Q: What does r2SCAN with HSE06 band edges give for interstitial Be in SrBe2N2 (I4/mcm) (remark: further charges may be stable)?
A: The emission bandwidth at 300 K for hole capture by a center of charge +1 is 0.49 eV.

Q: What does r2SCAN with HSE06 band edges give for antisite Zn on the Sr sublattice in Sr$_2$ZnMoO$_6$ (I4/m)?
A: The full width at half maximum of the emission band at 300 K for electron capture at charge +3 is 0.79 eV.

Q: What does r2SCAN with HSE06 band edges give for substitutional Ni on the Zn site in ZnAlON (Pmc2$_1$) (remark: further charges may be stable)?
A: The full width at half maximum of the emission band at 300 K for electron capture at charge +1 is 0.52 eV.

Task: estimate the r2SCAN with HSE06 band edges result for a vacancy on the O sublattice in Pr$_4$Ga$_2$O$_9$ (P2$_1$/c) (site 4e at 0.42 0.0 0.11) (remark: further charges may be stable).
Answer: emission bandwidth at 300 K for hole capture by a center of charge +1 0.58 eV

Q: What does r2SCAN+rVV10 with HSE06 band edges give for a vacancy on the O sublattice in Pd(IO$_3$)$_2$ (Pbca) (site 8c at 0.18 -0.01 0.45)?
A: The emission bandwidth at 300 K for hole capture by a center of charge -1 is 0.40 eV.

Q: What does r2SCAN with HSE06 band edges give for interstitial H in Mg2Ti3O8 (P63mc) (remark: further charges may be stable)?
A: The emission bandwidth at 300 K for hole capture by a center of charge 0 is 0.60 eV.

Task: estimate the r2SCAN with HSE06 band edges result for S vacancy in HoCuS2 (Pnma) (site 4c at 0.3 0.25 0.26) (remark: further charges may be stable).
Answer: emission bandwidth at 300 K for hole capture by a center of charge +1 0.46 eV

Q: What does hybrid DFT (HSE06) give for a Cr interstitial in rhombohedral BaTiO$_3$?
A: The full width at half maximum of the emission band at 300 K for electron capture at charge +3 is 0.65 eV.

Task: estimate the r2SCAN with HSE06 band edges result for N on O's site in Ca2ZrTiSi2O10 (P-1) (site 2i at 0.39 0.24 0.57).
Answer: full width at half maximum of the emission band at 300 K for electron capture at charge 0 0.81 eV

Q: What does r2SCAN with HSE06 band edges give for O vacancy in Sc4In2O9 (P-3c1) (site 6f at 0.31 0 0.25)?
A: The emission bandwidth at 300 K for hole capture by a center of charge +1 is 0.64 eV.

Q: What does r2SCAN with HSE06 band edges give for a vacancy on the Sr sublattice in SrSnO$_3$ (Imma) (remark: The perfect crystal gains by a distortion that a defect or a carrier set off in another calculation, so it is probably unstable at 0 K, and these numbers are for the undistorted form)?
A: The full width at half maximum of the emission band at 300 K for electron capture at charge -1 is 0.59 eV.

Q: What does r2SCAN with HSE06 band edges give for a H interstitial in LiNbO$_2$ (P6$_3$/mmc)?
A: The emission bandwidth at 300 K for hole capture by a center of charge 0 is 0.42 eV.

Task: estimate the r2SCAN with HSE06 band edges result for Ca vacancy in Na2Ca3Si6O16 (P-1) (site 2i at 0.47 0.62 0.62).
Answer: full width at half maximum of the emission band at 300 K for electron capture at charge -1 0.85 eV

Task: estimate the r2SCAN with HSE06 band edges result for a Bi self-interstitial in kyawthuite (BiSbO$_4$) (remark: further charges may be stable).
Answer: emission bandwidth at 300 K for hole capture by a center of charge +2 0.51 eV

Q: What does r2SCAN+rVV10 with HSE06 band edges give for substitutional Sb on the Se site in Rb$_2$Se$_2$ (P-62m) (site 4h at 1/3 2/3 0.2)?
A: The emission bandwidth at 300 K for hole capture by a center of charge -1 is 0.31 eV.

Q: What does r2SCAN with HSE06 band edges give for Li on Mg's site in AgMgVO4 (Pnma) (remark: further charges may be stable)?
A: The full width at half maximum of the emission band at 300 K for electron capture at charge 0 is 0.54 eV.